Formula & Space group & System & Theory & Formation enthalpy [eV] \\
\hline
tetragonal La2Rh4Sb3Y & No. 115 & neutral native Rh interstitial, 30-atom simulation cell, with respect to the elemental phases & SevenNet-l3i5 (machine-learned potential) & -0.19 \\